Calculated properties

We ran HSE06 + spin-orbit coupling on the ZnCdSe (Zn fraction 0.1875)/CdSSe (Se fraction 0.125) heterojunction, coherently strained to (001)-oriented InP and found that its electron barrier from the first layer into the second is 1.25e-05 eV, its hole barrier from the first layer into the second is 0.511 eV, its computed first layer's gap is 1.46 eV and its computed second layer's gap is 1.97 eV. We ran a dielectric-dependent hybrid + spin-orbit coupling on the β-Ga2O3/β-(Al0.625Ga0.375)2O3 heterojunction, coherently strained to (010)-oriented β-Al0.5Ga1.5O3 and found that its electron barrier from the first layer into the second is 1.33 eV, its computed first layer's gap is 5.16 eV and its computed second layer's gap is 6.53 eV. We ran HSE06 + spin-orbit coupling on Ge/Si0.5Ge0.375Sn0.125 on Si0.3125Ge0.6875(001) and found that its electron barrier from the first layer into the second is -0.171 eV, its hole barrier from the first layer into the second is 0.251 eV, its computed first layer's gap is 0.699 eV and its computed second layer's gap is 0.779 eV. We ran a dielectric-dependent hybrid + spin-orbit coupling on the NaNbO3/LaAlO3 heterojunction, coherently strained to (001)-oriented LaAlO3 (remark: this method failed a lab check: barrier for electrons) and found that its electron barrier from the first layer into the second is 2.24 eV. When the MgSe/AlSb heterojunction, coherently strained to (110)-oriented GaAs0.125Sb0.875 is calculated with HSE06 + spin-orbit coupling (remark: this method failed a lab check: barrier for electrons), the electron barrier from the first layer into the second is 0.329 eV. We ran HSE06 + spin-orbit coupling on the InGaSb (In fraction 0.25)/AlSb heterojunction, coherently strained to (001)-oriented In0.125Al0.875Sb and found that its electron barrier from the first layer into the second is 0.676 eV, its hole barrier from the first layer into the second is 0.464 eV, its computed first layer's gap is 0.323 eV and its computed second layer's gap is 1.46 eV. When the Al0.3125Ga0.6875P0.6875Sb0.3125/Ge heterojunction, coherently strained to (110)-oriented Ge is calculated with HSE06 + spin-orbit coupling (remark: this method failed a lab check: barrier for electrons), the electron barrier from the first layer into the second is -0.231 eV. When K0.5Na0.5TaO3/Ba0.5Pb0.5TiO3 on LSAT(001) is calculated with a dielectric-dependent hybrid + spin-orbit coupling (remark: this method failed a lab check: barrier for electrons), the electron barrier from the first layer into the second is -0.275 eV. When the InAlN (In fraction 0.25)/InAlN (In fraction 0.125) heterojunction, coherently strained to (0001)-oriented GaN is calculated with HSE06 + spin-orbit coupling, the electron barrier from the first layer into the second is 0.570 eV, the computed first layer's gap is 3.57 eV and the computed second layer's gap is 4.34 eV. We ran HSE06 + spin-orbit coupling on the GaSb/In0.75Ga0.25As0.4375Sb0.5625 heterojunction, coherently strained to (001)-oriented In0.75Ga0.25As0.4375Sb0.5625 and found that its electron barrier from the first layer into the second is -0.454 eV, its hole barrier from the first layer into the second is 0.249 eV, its computed first layer's gap is 0.316 eV and its computed second layer's gap is 0.111 eV. We ran HSE06 + spin-orbit coupling on the GaP/GaAs0.1875P0.625Sb0.1875 heterojunction, coherently strained to (001)-oriented AlAs0.4375P0.5625 and found that its electron barrier from the first layer into the second is 0.171 eV, its hole barrier from the first layer into the second is -0.432 eV, its computed first layer's gap is 1.88 eV and its computed second layer's gap is 1.62 eV. When the In0.1875Al0.0625Ga0.75As/GaAsSb (Sb fraction 0.125) heterojunction, coherently strained to (001)-oriented GaAs is calculated with HSE06 + spin-orbit coupling, the electron barrier from the first layer into the second is 0.103 eV, the hole barrier from the first layer into the second is -0.168 eV, the computed first layer's gap is 1.12 eV and the computed second layer's gap is 1.06 eV. We ran HSE06 + spin-orbit coupling on the HgCdTe (Hg fraction 0.1875)/HgZnTe (Hg fraction 0.625) heterojunction, coherently strained to (001)-oriented CdTe and found that its electron barrier from the first layer into the second is -0.358 eV, its hole barrier from the first layer into the second is -0.274 eV, its computed first layer's gap is 0.919 eV and its computed second layer's gap is 0.287 eV. We ran HSE06 + spin-orbit coupling on the GaAsSb (Sb fraction 0.9375)/AlAsSb (Sb fraction 0.5625) heterojunction, coherently strained to (110)-oriented GaSb and found that its electron barrier from the first layer into the second is 0.359 eV, its hole barrier from the first layer into the second is 0.573 eV, its computed first layer's gap is 0.481 eV and its computed second layer's gap is 1.41 eV. When the GaAs/MgSSe (Se fraction 0.0625) heterojunction, coherently strained to (110)-oriented GaAs is calculated with HSE06 + spin-orbit coupling (remark: this method failed a lab check: barrier for electrons), the electron barrier from the first layer into the second is 0.509 eV. We ran HSE06 + spin-orbit coupling on the InGaSb (In fraction 0.125)/In0.5Al0.5As0.3125Sb0.6875 heterojunction, coherently strained to (001)-oriented In0.375Al0.625Sb and found that its electron barrier from the first layer into the second is 0.282 eV, its hole barrier from the first layer into the second is 0.364 eV, its computed first layer's gap is 0.118 eV and its computed second layer's gap is 0.764 eV.